Computed values

When the reaction Ru(EtCp)(dmpd)* + O* → Ru(cyclo[C(CHCH3)CHCHCHCH])(dmpd)* + OH* on Ru(0001) precovered with 7.5 O per nm² (1.59 nm² cell, dmpd: 2,4-dimethylpentadienyl) is calculated with rev-vdW-DF2 (remark: the barrier may be too high, as the path starts above the reactants' lowest state), the breaking C-H bond distance at the TS is 1.47 Å, the H···O distance in the TS geometry (bond making) is 1.13 Å, the imaginary frequency of the transition state (magnitude, rigid slab) is 845 1/cm, the net adsorbate charge at the transition state from Bader analysis is -0.12 e and the zero-point energy contribution to the forward activation barrier is -0.16 eV.